First-principles data

DFT (PBEsol) predicts that HfTiMo2Si4 in C2/m has a D(E) averaged from about 0.4 eV below to about 0.4 eV above EF of 0.397 states/eV per atom. DFT (PBE) gives HfO₉Sr₃Ta₂ in Cmmm a D(E) averaged from about 0.4 eV below to about 0.4 eV above EF of 0.184 states/eV per atom. DFT (PBEsol) predicts that a P atom occupying a C lattice site (next to 4 Ta) in C₂SiTa in P6₃mc (site fraction 1/24) has a D(E) averaged from about 0.4 eV below to about 0.4 eV above EF of 0.291 states/eV per atom. DFT-LDA predicts that spinel Ni₂O₄Zn has a D(E) averaged from about 0.4 eV below to about 0.4 eV above EF of 0.591 states/eV per atom, a spin polarization around the Fermi energy of 67.03 % and a maximum site-projected spin moment of 0.709 μB.